InPO4(011) (Cmcm) covered by HfW2(100) (Fd-3m) | r²SCAN+rVV10 (remark: this method failed a lab check: work of separation) | separation work: 2.93 J/m²
KTaO3/SrTiO3 interface grown on SrTiO3(001) | a dielectric-dependent hybrid + SOC | valence band offset (KTaO3 relative to SrTiO3): -0.529 eV | calculated band gap Eg of KTaO3: 3.854 eV | calculated band gap Eg of SrTiO3: 3.447 eV